Simulation summary

When Cs$_2$SnF$_6$ (space group Fm$\bar{3}$m, #225) is calculated with r²SCAN, the density is 4.298 g/cm³, the mean distance to the nearest neighbour is 2.259 Å, the lattice constant a is 9.167 Å and the mean distance from the Sn site to its 6 nearest neighbours is 1.974 Å.